Task: estimate the r²SCAN+U+rVV10 result for 6H-RbMnCl₃.
Answer: mean Bader basin volume (Rb) 28.2 Å³, mean Bader basin volume (Mn) 10.9 Å³ and mean Bader basin volume (Cl) 30.2 Å³